According to r2SCAN meta-GGA, TaNb6Mo2 [C2/m] has an unscreened Drude ħω_p of 6.30 eV, a smallest eigenvalue of the unscreened plasma frequency tensor of 5.65 eV, a lowest plasmon excitation energy of 10.71 eV, a plasmonic FOM (−Re ε/Im ε) at 633 nm of 0.12, a percentage of solar radiation absorbed by an opaque slab of 32 % and a light transmittance τ<sub>v</sub> of a 10 nm layer of 18 %.